crystal & space group & system & functional & remark & result \\
\hline
rhombohedral LaAlO3 & R-3c & interstitial C & HSE06 hybrid DFT & r2SCAN misplaces the host's 4f levels; a lower state may be missing; the host's gap may be too narrow; this method missed its lab check & transition level above valence band (-1/-2) 4.04 eV; transition level below conduction band (-1/-2) 1.44 eV \\
Zn$_7$MgSe$_8$ & #216 & Ru substituting for Zn, ordered alloy, Wyckoff position 4b, coordinated by 4 Se at an average distance of 2.47 Å & G₀W₀@r²SCAN + r²SCAN relaxation energies & less sure for a partly filled d or f shell; the host's gap may be too narrow; not converged with the cell's size; not checked against measurements & transition level above valence band (+2/+1) 0.83 eV \\